DFT results

compound & case & method & remark & initial-state O 1s binding-energy shift (relative to its element's mean in the defect-free film) [eV] & initial-state O 1s binding-energy shift (relative to the same atom without the defect) [eV] \\
\hline
amorphous-phase InGaZnO$_4$ & O atom (bonded to 2 In, 1 Ga and 1 Zn; 2.93 Å from the defect) at an O vacancy (charge 0; the missing O was bonded to 3 In and 1 Ga; nearest metals In at 1.5 Å, In at 2.1 Å, Ga at 2.5 Å, In at 2.8 Å and Ga at 3.5 Å) & r2SCAN meta-GGA & not checked against measurements; a learned potential made the glass; with the core hole its sign may differ & 0.20 & -0.10 \\